When the gas-phase reaction AlMe2(NH2) → AlMe2 + NH2 is calculated with CCSD(T)//PBE0-D3(BJ) (remark: not checked against measurements), the bond dissociation energy at 298 K (as an enthalpy) is 458.5 kJ mol⁻¹. When Ge on Si's site next to interstitial O in alpha-quartz SiO2 (P3221) (charge +1, spin 1/2, about C1 symmetry, nucleus: Si with 4 O at 1.61 to 1.64 Å, 3.22 Å from the atom with the most spin) is calculated with PBEsol on HSE06 geometries, the atomic spin population (Voronoi partitioning) is 0.000 electrons. We ran LAK ΔSCF on r2SCAN geometries on an O atom (bonded to 3 Hf at 2.05 to 2.19 Å and 1 La at 2.55 Å; bonded to the added La; 4.2 Å into the monoclinic HfO2(001) from the electrode's outer plane) at La on Hf's site (2.8 Å into the monoclinic HfO2(001) from the electrode's outer plane) in a stack of monoclinic HfO2(001) between Ti3AlC(001) electrodes (remark: atoms' shifts narrowly missed their lab check; one small model of the interface; the stack's own moments are left out) and found that its change in the same atom's O 1s binding energy on introducing the defect is -0.29 eV. We ran rev-vdW-DF2 on the reaction Co(acac)3* → Co(CH3C(O)CHC(CH2)O)(acac)2* + H* on Co/Si-terminated CoSi(100) (acac: acetylacetonate) (remark: this method puts whole depositions too far uphill) and found that its reaction energy with each species adsorbed separately is -1.22 eV. When an isolated pair of neutral Si and Ba atoms (lowest electronic state found, relative to the separate atoms) is calculated with scalar-relativistic ωB97M-V (remark: not checked against measurements), the V(r = 1.2 Å) is 74.15 eV, the V(r = 1.3 Å) is 50.62 eV, the V(r = 1.4 Å) is 34.05 eV, the V(r = 1.5 Å) is 22.58 eV, the V(r = 1.6 Å) is 14.75 eV and the V(r = 1.8 Å) is 5.882 eV. We ran HSE06 on O vacancy decorated with 2 F atoms near the amorphous Al₂O₃/amorphous InGaZn₄O₇ interface (a-Al₂O₃ side of interface 1, d = 1.9 Å) (remark: one site in one model) and found that its total spin magnetic moment (q = 0) is 0.00 μB. We ran r2SCAN ΔSCF on r2SCAN+rVV10 geometries on an O atom (bonded to H and C, and to Mo of the surface; donating an H bond to O) of intact adsorbed acetylacetone (enol) on adsorbate-free Mo (110) facet (coverage 0.89 × 10¹⁴ cm⁻²) (remark: its lab check passed, but had no case like this) and found that its O 1s core-electron binding energy (CEBE) from EF on a scale anchored to one measured line is 532.76 eV. When Si–Si bond scission by HF₂⁻ in water for the silicon model cluster Si(SiH₃)F₂–SiH₃ (microsolvated by 3 extra waters, 1 mol/L etchant, associative route) is calculated with DLPNO-CCSD(T)/CBS//B3LYP-D4 plus ωB97M-V/SMD solvation (remark: this method missed its lab check; in ωB97M-V/SMD it lies below a neighboring minimum, so is no barrier from that side), the Gibbs free energy change at 25 °C from the separated reactants to transition state 4 (in which 2 H transfers occur) is 33.7 kJ mol⁻¹. We ran ωB97M-V//ωB97X-D3(BJ) on the gas-phase ion-pair formation e⁻ + Si(nPr)F2 → SiF2⁻ + nPr⁺ (rearranged) + e⁻ (remark: not checked against measurements) and found that its 0 K thermochemical threshold energy is 8.35 eV. When an O atom (bonded to 1 In and 2 Ga at 1.80 to 2.12 Å) in non-crystalline In–Ga–Zn oxide with [In]:[Ga]:[Zn] = 1:2:1 (undefected host, quenched structure no. 2) is calculated with r2SCAN with semicore states (remark: such values missed their lab check; a learned potential made the glass), the NQCC C_Q for ¹⁷O is 4.40 MHz. When perovskite SrTiO3 with 1 Zn for Ti and 1 O vacancy in 4 formula units (lowest arrangement found, stress-free, space group Cm, pseudocubic axes a ≤ b ≤ c) is calculated with LDA (remark: the same calculation in PBEsol on the r2SCAN+rVV10 structure missed its lab check), the ion-clamped dielectric constant in the a direction is 5.45, the ε∞ (E ∥ b) is 5.32 and the clamped-ion dielectric constant in the c direction is 5.16. When the reaction EtSH → SEt* + H* (by S-H scission, on the surface's metal atoms; EtSH = ethanethiol) on clean TiN(100) (1.16 nm² supercell) is calculated with r2SCAN+rVV10 (remark: a structure isn't fully relaxed), the dTS(S–H) of the bond cleaved in the reaction is 1.77 angstrom, the lower bound on the magnitude of the imaginary vibrational frequency at the transition state is 1003 cm⁻¹ and the zero-point energy difference between the transition state and the separated reactants is -0.13 eV. When Cu_5 on clean RuAl(110) (no reaction with the surface) is calculated with r2SCAN+rVV10 (remark: this method missed its lab check; the program warned about an electronic state; the slab's magnetism may be an artefact), the energy of the heaped or upright form less the flat-lying form is 0.68 eV. We ran harmonic transition-state theory on r2SCAN+rVV10//rev-vdW-DF2 on the reaction CO2* → CO* + O* on Al-terminated Al3Ti(110) (remark: the same calculation in rev-vdW-DF2 missed its lab check on barriers) and found that its log10 of the rate constant of the forward reaction in s⁻¹ at 200 °C is 12.3, its log10 of the rate constant of the forward reaction in s⁻¹ at 300 °C is 12.5, its log10 of the rate constant of the forward reaction in s⁻¹ at 400 °C is 12.6, its log10 of the reverse rate coefficient in s⁻¹ per surface site at 300 °C, for unit coverages of the reacting species is -2.3 and its log₁₀ of the surface reaction probability per collision from the gas phase at 300 °C is 0.0. When the gas-phase ligand exchange Pt(MeCp)(CH3)3 + AlI3 → Pt(MeCp)(CH3)2I + Al(CH3)I2 is calculated with PBE0-D3(BJ)//ωB97X-D3(BJ) (remark: not checked against measurements), the ΔH of reaction at 298 K is 11.8 kJ mol⁻¹. When adsorbed SF₄ on the hydroxylated (-111) surface of monoclinic HfO₂, with 2.3 terminal and 2.3 bridging OH groups per nm² (coverage 0.76 per nm², reacted: split into SF3 (on O) and F (on Hf), 1 S-F bond opened) is calculated with RPBE-D3//r2SCAN+rVV10 (remark: not checked against measurements; other products may be lower), the adsorption energy with surface reaction, referenced to the gas-phase molecule (exothermic negative) is -1.17 eV.